Calculated properties

[r²SCAN+rVV10] EuZn2Sn2 (space group P4/nmm), (201) surface plane: surface energy σ = 0.84 J/m2